First-principles data

PET-OMat-S (machine-learned potential) run on MgFePdPt in Pmma, Pmma order with 75% unlike pairs finished: E_f = -0.42 eV per atom
DFT (LDA) run on molybdenum iridium nickel silicide (Mo₃Ir₂NiSi₃) in P3m1 finished: volume = 15.5 A^3/atom
DFT-PBEsol run on YZr2Co2 in I4/mmm finished: DOS within ~0.2 eV of E_F = 0.712 states/eV per atom
DFT-PBEsol run on Pb5ZnS3Te3 in P3m1 (remark: doubtful: the gap is so narrow that the bands may be inverted) finished: hole effective mass m_h* harmonically averaged over directions = 0.372 m0
hybrid DFT (HSE06) run on sodium lithium tantalum oxide (NaLiTa₂O₆) in R3, ordered R3 structure with 23% unlike-atom pairs finished: ρ = 6.393 g/cm^3, average nearest-neighbour interatomic distance = 1.899 angstrom, cell length a = 5.345 angstrom, unit-cell edge length c = 30.73 angstrom
DFT-PBEsol run on O₈Se₂SrTl₂ in R-3m finished: average electron effective mass = 0.59 m0
hybrid DFT (HSE06) run on BaCoCuLuO₅ in P4mm finished: maximum site-projected spin moment = 3.073 Bohr magnetons
MACE-MPA-0 (machine-learned potential) run on HfO₆SiSn₂ in R3 (remark: doubtful: it includes the strain energy of another functional's geometry) finished: E_f = -2.45 eV per atom